Simulation summary

Within r2SCAN meta-GGA, K2WAs2 (potassium tungsten arsenide) (space group Ibam, no. 72) is found to have a cell volume per atom of 30.3 Å^3/atom.
Cs2ThBr6 (cesium thorium bromide) (space group Fm-3m, no. 225) (compare: mixture) was studied in RPBE, where its electronic band gap from the Hammer–Hansen–Nørskov (RPBE) functional equals 4.01 eV.
Within r²SCAN+U, NiFeF6 (nickel iron fluoride) (space group P4/mmm, no. 123) is found to have a maximum local moment m_max of 3.93 Bohr magnetons and an energy of the lowest non-ferromagnetic order relative to the ferromagnetic state of 33 meV per magnetic atom.
NaLa3Fe4O12 (sodium lanthanum iron oxide) (space group I4/mmm, no. 139) was studied in r2SCAN meta-GGA, where its cell volume per atom equals 11.5 Å^3/atom.
LaRh2P2 (lanthanum rhodium phosphide) (space group I4/mmm, no. 139) was studied in DFT (PBE), where its net magnetic moment μ equals 0.00 Bohr magnetons per atom.
K2MnCl4 (potassium manganese chloride) (space group P21/m, no. 11) was studied in r²SCAN+U+rVV10 (remark: the magnetic order is undecided), where its maximum local moment m_max equals 4.29 Bohr magnetons, its saturation magnetization equals 0.00 T and its energy of the lowest non-ferromagnetic order relative to the ferromagnetic state equals 0.0 meV per magnetic atom.
Li2BaMg2Te4 (lithium barium magnesium telluride) (space group P2/m, no. 10) was studied in HSEsol, where its cell volume per atom equals 33.4 Å^3/atom.
Within DD-r²SCANH with spin-orbit coupling, Ca2ZnWO6 (space group P21/c) is found to have a computed VBM–CBM gap of 5.34 eV.
Within r²SCAN+rVV10, Cs2KAuF6 (cesium potassium gold fluoride) (space group I4/mmm, no. 139) is found to have a density ρ of 5.11 g/cm3, a signed distance to the hull of all other phases (positive above) of 13 meV atom⁻¹ and a cohesive energy of 3.52 eV/atom.
SrO2 (strontium oxide) (space group P63/mmc, no. 194) was studied in HSE06 hybrid DFT, where its computed direct gap Eg^dir equals 4.89 eV.
Within r2SCAN meta-GGA, CuGe4P3 (space group P2221, no. 17) is found to have a computed VBM–CBM gap of 0.00 eV.
Within r²SCAN+rVV10, Rb2SiI6 (space group Fm-3m, no. 225) is found to have a net magnetic moment μ of 0.00 Bohr magnetons per atom.
Within DFT (PBE), Pb2HgCrO6 (lead mercury chromium oxide) (space group P-1, no. 2) is found to have a net magnetic moment μ of 0.00 Bohr magnetons per atom.
Within HSE06 hybrid DFT, CsTlO2 (cesium thallium oxide) (space group C2/c, no. 15) is found to have a computed VBM–CBM gap of 2.17 eV.
Within HSE06 hybrid DFT, RbMn2AlO6 (rubidium manganese aluminum oxide) (space group C2/m, no. 12) is found to have a computed VBM–CBM gap of 4.16 eV.
As measured, GeTe2 (cubic) has an optical gap of 0.7 eV (film, annealed at 200 °C, crystallised, some Te-Te bonds, Tauc plot). GeTe2 (space group I-42d, no. 122) was studied in HSEsol, where its computed VBM–CBM gap equals 0.82 eV.
Within DD-r²SCANH with spin-orbit coupling, NaLi2NbO4 (sodium lithium niobium oxide) (space group Pmn21, no. 31) is found to have a computed VBM–CBM gap of 8.43 eV.
Zr2TiAl2Si4 (zirconium titanium aluminum silicide) (space group Cmcm, no. 63) was studied in DFT (PBE), where its computed VBM–CBM gap equals 0.00 eV.
Within DFT (PBEsol), HoNi2Ge2 (holmium nickel germanide) (space group I4/mmm, no. 139) (compare: elements) (remark: 4f levels left out) is found to have a PBEsol equilibrium volume of 15.46 Å^3/atom and a PBEsol formation enthalpy ΔHf at 0 K of -0.745 eV/atom.
Experimentally, Mn2O3 (ζ, perovskite, P-1) has a band gap of 0.45 eV (direct). Within r²SCAN+U, Mn2O3 (manganese oxide) (space group C2/c, no. 15) is found to have a computed direct gap Eg^dir of 1.15 eV.
LaCo4Mn3O12 (space group Im-3) was studied in DFT (PBE), where its maximum local moment m_max equals 3.12 Bohr magnetons, its saturation magnetization equals 0.00 T and its energy of the lowest non-ferromagnetic order relative to the ferromagnetic state equals -41 meV per magnetic atom.
Li4CrMn2P3 (space group C2/m) was studied in r2SCAN meta-GGA, where its density ρ equals 3.15 g/cm3, its signed distance to the hull of all other phases (positive above) equals 43 meV atom⁻¹ and its cohesive energy equals 3.31 eV/atom.
Within DFT (PBE), LuYCl6 (lutetium yttrium chloride) (space group C2, no. 5) is found to have a cell volume per atom of 35.2 Å^3/atom.
Fe8N7 (iron nitride) (space group R-3m, no. 166) was studied in r2SCAN meta-GGA, where its maximum local moment m_max equals 3.18 Bohr magnetons, its saturation magnetization equals 0.00 T, its magnitude of the spin polarization at the Fermi level equals 0.0 % and its energy of the lowest non-ferromagnetic order relative to the ferromagnetic state equals -450.6 meV per magnetic atom.